Simulation summary

At the DFT-PBEsol level, cobalt metal (Co) [P63/mmc] (under a constant hydrostatic pressure of 4 GPa, in tension along [2-1-10], other stresses relaxed, stress and strain counted from the hydrostatic state) shows a distance between the Co-Co neighbours that the load stretches most (at 8.4% tensile strain) of 2.649 Å and a distance between the Co-Co neighbours that the load stretches most (at 10% tensile strain) of 2.689 Å.

According to r²SCAN+rVV10, SiH2(NEt2)2 adsorbed on hydroxylated anatase TiO2(001), with 4.7 terminal OH per nm² (coverage 0.39 per nm², intact) (remark: the real surface's reconstruction is left out; at best metastable, as a reacted form is lower in r2SCAN+rVV10) has a shortest nonbonded distance from adsorbate H to surface Ti of 2.85 Å.

According to PBEsol on HSE06 geometries, the hydrogen-fluorine pair (H_i–F_O) in hafnium zirconate (HfZrO4) [Pc] (polar orthorhombic phase, Hf and Zr in alternate (001) planes, charge +1, spin 1/2, on the O site with 1 Hf and 2 Zr at a mean 2.11 Å, about C1 symmetry, nucleus: O with 2 Hf at 2.14 to 2.18 Å and 2 Zr at 2.14 to 2.18 Å, 2.18 Å from the atom with the most spin) (remark: this charge is never the stable one) has an isotropic ¹⁷O hyperfine coupling a of -0.70 MHz, an axial ¹⁷O hyperfine coupling b (A∥ = a + 2b) of -5.93 MHz, a quadrupole coupling eQVzz/h of ¹⁷O of -0.79 MHz and a net spin on the atom (in its Voronoi cell) of 0.075 electrons.

According to ωB97X-D3(BJ), gaseous SnCl3(dmae) (name: trichloro(2-dimethylaminoethoxo)tin) has a smallest Cl-Sn-N angle of 86 degrees, a largest Cl-Sn-N angle of 168 degrees, a smallest Cl-Sn-O angle of 93 degrees, a largest Cl-Sn-O angle of 131 degrees and a N-Sn-O angle of 77 degrees.

According to rev-vdW-DF2, gaseous W(C20H30Si)H2 (C20H30Si has SMILES Cc1c(C)c(C)[c-]([Si](C)(C)[c-]2c(C)c(C)c(C)c2C)c1C) (from the crystal with space group P-1, 4 formula units per primitive cell) has a dipole moment of 0.76 D and a mean W-C bond length of 2.297 Å.

According to ωB97M-V/SMD//B3LYP-D4 with no outer waters, [HfF3(H2O)5]+ in water (dodecahedral, singlet) (remark: a structure keeps a stray imaginary mode) has a lowest Wiberg bond order from Hf to F of 0.63, a highest Wiberg bond order from Hf to F of 0.68, a lowest Wiberg bond order from Hf to water of 0.30 and a highest Wiberg bond order from Hf to water of 0.34.

According to r²SCAN+rVV10, a single Ar atom on a freestanding h-BN monolayer with one B vacancy (at the transition state for passing through) has a harmonic wavenumber of the guest with the sheet held still (highest mode) of 348 cm-1, a harmonic wavenumber of the guest with the sheet held still (2nd highest mode) of 296 cm-1 and an imaginary wavenumber along the path with the sheet held still of 149 cm-1.

According to LAK on r²SCAN geometries, a Zn atom (neighbours O at 2.02, 2.14, 2.19 and 2.29 Å; H at 1.64 Å; nearest metal Ga at 2.91 Å; 1.64 Å from the defect) at an O vacancy holding one H (charge -1; as H on metal; the missing O was bonded to 2 Ga and 1 Zn; nearest metals Ga at 1.2 Å, Ga at 1.8 Å, Zn at 2.5 Å, Ga at 3.3 Å and Ga at 3.3 Å) in amorphous gallium zinc oxide with an atomic Ga:Zn ratio of 5:1 (remark: such values missed their lab check; a learned potential made the glass; metals trap two of the electrons, and in HSE06 such forms are almost never as stable as charge +1) has a quadrupole coupling C_Q of ⁶⁷Zn of 29.4 MHz and a field-gradient asymmetry η of 0.11.

According to harmonic transition-state theory on rev-vdW-DF2, *SiH3OCH(CH2N(CH3)2)(CH3) → *SiH2OCH(CH2N(CH3)2)(CH3) + *H on δ-Ni2Si(100) (Ni-term., b < a < c) (remark: this method missed its lab check on barriers; it probably has a faster way to split) has a log10 of the forward rate constant in s⁻¹ (200 °C) of 13.0, a log10 of the forward rate constant in s⁻¹ (300 °C) of 13.1, a log10 of the forward rate constant in s⁻¹ (400 °C) of 13.1, a log10 of the backward rate constant in s⁻¹ (300 °C, per site at unit coverages) of 12.2 and a log10 of the reaction probability per collision from the gas (300 °C) of 0.0.

According to rev-vdW-DF2, the reaction SiN(C(CH3)(NCH3))(CH3)* → Me-amd* + Si* on Si-terminated IrSi(011) (axes b < a < c) (Me-amd: N,N'-dimethylacetamidinate) has a N-Si distance in the transition state (breaking bond) of 2.29 Å, a magnitude of the transition state's imaginary frequency (rigid slab) of 86 cm-1, a net Bader charge on the adsorbate in the transition state of 0.06 e and a zero-point correction to the forward barrier of -0.06 eV.

At the PBEsol on r²SCAN geometries level, Ru dissolved in molybdenum monophosphide (MoP) [P-6m2] (rich limits set by the pure elements or spontaneous vacancies, ignoring other compounds) (remark: not checked against measurements) shows an equilibrium activation energy of diffusion as an interstitial, from its most stable site (Mo-rich) of 6.27 eV and an equilibrium activation energy of diffusion as an interstitial, from its most stable site (P-rich) of 7.80 eV.

At the HSE06 on r²SCAN geometries level, an O atom (neighbours Ga at 1.85 Å (which has 4 O), In at 2.11 Å (5 O), In at 2.21 Å (6 O); 2.43 Å from the defect) at interstitial H (charge 0; as H on metal; nearest metals Zn at 1.7 Å, In at 2.1 Å, Ga at 2.7 Å, Zn at 2.8 Å and Ga at 3.0 Å) in a-InGaZnO4 cooled at a rate of 270 × 10¹² K/s (remark: a learned potential made the glass; the structure isn't a minimum in HSE06; this form is never the stable one in HSE06) shows an isotropic ¹⁷O hyperfine coupling of -21.5 MHz, a principal ¹⁷O hyperfine value (smallest in size) of 9.0 MHz, a principal ¹⁷O hyperfine value (middle in size) of 9.5 MHz and a principal ¹⁷O hyperfine value (largest in size) of -82.9 MHz.

At the RPBE level, SiH3Cl(ads) on clean Mo(110) (coverage 0.89 per nm², intact) (remark: the same calculation in r2SCAN+rVV10 missed its lab check; at best metastable, as a reacted form is lower in r2SCAN+rVV10) shows an adsorption energy (negative if bound) of -1.87 eV.

At the r²SCAN-D4//ωB97X-D3(BJ) level, the As–H bond in gas-phase AsH (remark: not checked against measurements) shows a bond dissociation energy at 0 K of 2.83 eV.

At the hybrid DFT (HSE06) level, C on O's site in HfO2 [Pca21] (charge +3, spin 1/2, on the O site with 4 Hf at a mean 2.18 Å, about C1 symmetry, nucleus: Hf with 6 O at 2.05 to 2.18 Å and 1 C at 2.35 Å, 2.35 Å from the atom with the most spin) (remark: the electron may be partly the host's own) shows a net spin on the atom (in its Voronoi cell) of 0.056 electrons, a net p spin on the atom (in its PAW sphere) of 0.002 electrons and a net d spin on the atom (in its PAW sphere) of 0.050 electrons.

At the PBEsol ΔSCF on r²SCAN+rVV10 geometries level, a Cl atom (bonded to 2 Ru of the surface) of reacted MoO2Cl2 (split into ClMoO2 (on O and Ru) and Cl (on Ru)) on O(2×2)/Ru(0001) surface with hcp-site O at 1/4 ML coverage (coverage 0.99 per nm²) (remark: its lab check passed, but had no case like this; other products may be lower) shows a core-level Cl 2p3/2 binding energy (from the Fermi level, calibrated to one measured line) of 198.40 eV.

At the r²SCAN-D4/SMD//B3LYP-D4 with no outer waters and a literature proton hydration energy level, the protolytic equilibrium [ReO3F(H2O)2] ⇌ H⁺ + [ReO3F(OH)]⁻ + H2O in aqueous medium (remark: the same calculation in ωB97M-V/SMD missed its lab check; the method's mean absolute error on like measurements is 4.0 log units) shows a pKa at 25 °C of -0.5.

At the optB86b-vdW on r²SCAN geometries level, vacancy-mediated ruthenium diffusion in tantalum disilicide (TaSi2) [P6222] (on Ta's site, paired with a vacancy of Ta) (remark: the same calculation in r2SCAN missed its lab check; an upper bound) shows an activation energy of diffusion at a fixed vacancy concentration of 5.35 eV.

At the DFT-PBEsol level, 3-atom Pt cluster on the Cu(111) surface (lowest form found, unreacted with the surface) (remark: the same calculation in r2SCAN+rVV10 missed its lab check) shows a binding energy per atom against isolated adatoms (positive if bound) of 0.49 eV, an energy to detach one atom as an isolated adatom of 0.92 eV and an energy per atom relative to the bulk metal of 1.00 eV.

At the DFT (r2SCAN) level, wurtzite GaN with Zn on 8.33% of the cation sites and Ge on 8.33% of the cation sites (stress-free, one quasi-random Ga40Zn4Ge4N48 cell) (remark: not checked against measurements) shows a lattice constant a of 3.186 Å and a lattice constant c of 5.192 Å.

According to r²SCAN+rVV10, the reaction N-H* + SnCl4 → N-SnCl3* + HCl on a-Si2N2O surface with 1.7 NH2 nm⁻², 3.4 OH nm⁻² and 3.4 NH nm⁻² (1.18 nm² cell) (remark: one patch of a glass that a learned potential made; the slab has a lower form) has a lower bound on the transition state's imaginary frequency of 952 cm-1 and a zero-point correction to the transition-state energy (relative to the separated reactants) of -0.03 eV.

According to HSE06 on r²SCAN geometries, Si3Ge (P-4m2) with Sb on 12.5% of the Ge sites (1.5×10²¹ cm⁻³) (ordered alloy, periodic array of neutral dopants, at the undoped r2SCAN lattice, no spin-orbit coupling) (remark: not checked against measurements) has a shift of the valence band edge on doping (aligned at the host's cores) of -0.080 eV, a spectral weight kept by the valence band edge of 99 %, a share of the valence band edge on Sb of 5.8 %, a shift of the conduction band edge on doping (aligned at the host's cores) of -0.269 eV, a spectral weight kept by the conduction band edge of 93 % and a share of the conduction band edge on Sb of 10 %.

At the RPBE//rev-vdW-DF2 level, CH3F* → CH3* + F* on Co/Si-terminated CoSi(100) (remark: not checked against measurements) shows a reaction energy (each species adsorbed separately) of -1.60 eV.

According to DFT (r2SCAN), an O atom (bonded to 2 In, 1 Ga and 1 Zn; 3.16 Å from the defect) at an O vacancy (charge 0; the missing O was bonded to 3 In; nearest metals In at 1.5 Å, In at 2.1 Å, In at 2.5 Å, Zn at 2.8 Å and Zn at 3.3 Å) in amorphous InGaZnO_x (In/Ga/Zn molar ratio 4/2/3) (remark: such values missed their lab check; a learned potential made the glass) has a quadrupole coupling C_Q of ¹⁷O of 2.66 MHz and a field-gradient asymmetry η of 0.61.

According to vdW-DF2, the OH/CoSi2(111) adsorption system, bare substrate with Si-Co-Si trilayer termination (coverage 0.91 per nm², intact) (remark: not checked against measurements) has an adsorption energy (negative if bound) of -3.37 eV.

At the PBE0-D3(BJ) on r²SCAN+rVV10 geometries level, the reaction Si-O + H2S → Si-SH + H-O of one molecule with one Si-O bond in amorphous SiO2 (at one 1.64 Å bond picked for a low transition state, with the attacked Si bonded to 4 O, and the leaving O to 2 Si at an angle of 128° to the bond) (remark: the same calculation in r2SCAN+rVV10 missed its lab check on reaction energies; a learned potential made the glass) shows a reaction energy (from the free gas and the empty glass, negative if favourable) of 0.11 eV.

At the PBEsol on rescaled r²SCAN geometries level, a substrate-free layer, 0.91 nm thick, parallel to the (110) plane of tungsten silicide (WSi2) [I4/mmm] (4 atomic layers) (remark: this method missed its lab check on elements' work functions) shows a work function of 4.42 eV.

According to RPBE, Pt on Nb's site in Nb [Im-3m] (remark: the same calculation in PBEsol missed its lab check) has a relaxation volume of -4.4 Å³, a slope of the formation energy with tensile biaxial strain in the (110) plane of 23 meV/% and a slope of the formation energy with tensile strain under uniaxial stress along [100] of 13 meV/%.

According to r²SCAN on r²SCAN+rVV10 geometries, one NH3 molecule in hydrogenated a-SiCN containing 21 atom % H (Si46N32C26H28 supercell) (remark: not checked against measurements; the glass is a bond-switching model; for the intact gas, which may also react with the glass; in some cells one of the path's saddles is unconfirmed, so the barrier may be too low, or a lower path may be missing, or counted from a lower form of the glass) has a barrier to permeation (highest point of the easiest path through the glass, relative to the free gas, median over 5 cells) of 2.13 eV and a barrier to diffusion (highest point of the easiest path through the glass, relative to the lowest site, median over 5 cells) of 2.45 eV.

According to HSE06 on r²SCAN+rVV10 geometries, monoclinic (P21/c) HfO2 with Al on 12.5% of the cation sites and Nb on 12.5% of the cation sites (stress-free, one quasi-random Hf24Al4Nb4O64 cell) (remark: not checked against measurements) has a computed band gap (counting any defect levels) of 4.36 eV.

At the B2GP-PLYP-D3(BJ)//ωB97X-D3(BJ) level, the gas-phase dissociation SiMe3(OH) → SiMe2(OH) + CH3 (remark: not checked against measurements) shows a bond dissociation energy at 0 K of 3.88 eV.

At the transition-state theory on optB88-vdW//r²SCAN+rVV10 level, the reaction MoCl5 → MoCl4* + Cl* on clean Ir(111) surface (1.02 nm² cell, gas at 10 Pa) (remark: r2SCAN+rVV10 missed its lab check on sticking probabilities) shows a Arrhenius activation energy of the reaction from the adsorbed state (250 °C) of 0.18 eV, a log10 of the rate constant of the reaction from the adsorbed state in s⁻¹ (250 °C) of 11.1, a log10 of the reverse rate constant in s⁻¹ (250 °C) of 9.4 and a log10 of the forward rate per site in s⁻¹, ignoring the reverse reaction (250 °C) of 4.1.